DFT results

HSE06 gives trigonal TlAgPuBr₆ [P3̄1c] a computed least direct gap of 1.06 eV. r2SCAN+rVV10 gives orthorhombic Y₃SbAs₂ [Immm] a mean Bader basin volume (Y) of 16.0 Å³, a mean Bader basin volume (Sb) of 39.6 Å³ and a mean Bader basin volume (As) of 34.6 Å³. r2SCAN shifted to the HSE06 gap predicts that Ba2CaCu2ZnO6 [P4/mmm] has a computed onset above band gap of 0.37 eV, an onset of direct absorption at 10 per μm of 2.61 eV, a direct absorption at 589 nm of 0.00 per μm and an efficiency of an ideal solar cell 0.5 μm thick by direct absorption of 9.1 %. r2SCAN + SOC gives tetragonal ordered Rb₂Se₀.₈S₀.₂ [I4/m] a valence spin splitting of 0.00 meV, a valence spin splitting coefficient α of 0.00 eV Å, a conduction spin splitting of 0.00 meV and a conduction spin splitting coefficient α of 0.00 eV Å. r²SCAN gives tetragonal K₄UO₂(PO₄)₂ [P4₂/nmc] a r2SCAN gap without the coupling of 2.42 eV. r²SCAN gives monoclinic NiCr₂Se₄ [C2/m] an elastic constant (C11) of 116 GPa, an elastic constant (C12) of 32.6 GPa, an elastic constant (C13) of 37.9 GPa, an elastic constant (C22) of 143 GPa, an elastic constant (C23) of 50.6 GPa and an elastic constant (C33) of 129 GPa. r²SCAN predicts that monoclinic Y₄As₂PS [P2/m] has a resistivity times mean free path along worst axis of 26.4 ×10⁻¹⁶ Ω m². r²SCAN gives tetragonal NiPd₄Cu [P4/mmm] a site moments (Ni) of 1.11 μB.